Computed values

At the DFT-HSE06 level, hexagonal MgCuSb in P6₃/mmc shows a theoretical band gap of 0.00 eV.